r²SCAN gives interstitial Fe next to interstitial H in diamond cubic Si in Fd-3m (charge +1, Cs symmetry, local vibrational mode: the highest of 2, mainly a stretch of Si-H) a kinetic energy distribution (KED) fraction for the H atom in the defect of 0.98, a fraction of the mode's kinetic energy on a Si atom 1.64 Å from the defect's H atom of 0.02 and an angle of the mode eigenvector to a ⟨111⟩ axis at the defect's hydrogen atom of 15 °.

r²SCAN predicts that a N-on-Ga antisite defect (N_Ga) in wurtzite GaN in P6_3mc (charge +1, C3v symmetry, local vibrational mode: the 4th highest of 5, in a phonon gap) has a kinetic energy distribution (KED) fraction for the N atom in the defect of 0.34, a fraction of the mode's kinetic energy on a nearby N atom of 0.28, a mode kinetic energy fraction on N at 1.51 Å from the defect's N of 0.05, a mode kinetic energy fraction on N at 1.48 Å from the defect's N of 0.05, a mode kinetic energy fraction on N at 1.49 Å from the defect's N of 0.04 and a polar angle θ of the displacement relative to c (defect N) of 3 °.